Compound	Case	Method	Remark	Result
Cl replacing Ti at the N-terminated wurtzite AlN(000-1)/C54 TiSi2(001) coincidence interface	1 solute per 0.79 nm², 4:9 surface-cell coincidence, twist 0.1°, AlN strain 2.5% and 1.9%, axes set so that a < b < c	DFT-r2SCAN	not checked against measurements; an idealized interface, with no sites tried inside the AlN; the solute relaxes over 1 Å off that site	E_seg,min (from a substitutional site in bulk TiSi2, negative if bound) -3.04 eV
C54 TiSi2 with Mg substituted on Si sites at the (113) twin boundary	Si-site substitution at a distance of 1.8 Å from the boundary plane, 0.72 nm² per solute atom, lattice parameters ordered a < b < c	DFT-r2SCAN	not checked against measurements	impurity segregation energy with respect to a substitutional lattice site in bulk TiSi2 (negative if bound) -0.67 eV
Mn in place of Si at the coincidence-lattice heterointerface of C54 TiSi2(001) and Ru(0001)	substituting on the most open Si site, one solute atom per 0.79 nm², matched at 1:3 surface cells, rotated by 29.9°, Ru strained by 2% and 1.4%, with a the shortest axis and c the longest	DFT-r2SCAN	not checked against measurements; an idealized interface, with no sites tried inside the Ru	impurity segregation energy with respect to a substitutional lattice site in bulk TiSi2 (negative if bound) -0.21 eV
Ti→P substitution at the coincident-site-lattice interface of C54 TiSi2(001) and two-layer graphene	one solute atom every 0.59 nm², surface cells coinciding 1:4, rotation angle 0.1°, graphene strained -2.8%/-3.4%, a-shortest, c-longest axis setting	rev-vdW-DF2	not checked against measurements; an idealized interface, with no sites tried inside the graphene; the solute relaxes over 1 Å off that site	E_seg,min (from a substitutional site in bulk TiSi2, negative if bound) -2.92 eV
P substituting for Si at the coincidence interface of C54 TiSi2(001) with bcc Ta(110)	one solute atom per 1.18 nm², matched at 6:15 surface cells, rotated by 10.7°, Ta strained by 1.6% and 0.2%, with a the shortest axis and c the longest	RPBE	not checked against measurements; an idealized interface, with no sites tried inside the Ta	E_seg,min (from a substitutional site in bulk TiSi2, negative if bound) -0.28 eV